Simulation summary

- AlN(0001), with three F for every four top Al atoms, surface Al atom (bonded to 3 N and F; 1.8 Å below the adsorbate-free surface's top heavy atom; one of 2 alike) beside intact adsorbed HBr, coverage 1.00 per nm²: PBEsol ΔSCF on r²SCAN+rVV10 geometries (remark: its lab check passed, but had no case like this; the slab has an unscreened polarization field; the slab's own field lowers the top's lines by roughly 0.55 eV against the substrate's; its calibration, in a metal, may not carry over; at best metastable, as a reacted form is lower; a bond of the surface opens) Al 2p3/2 core-level binding energy (CLBE, from the surface's pre-adsorption vacuum level, aligned to one measured peak) 80.73 eV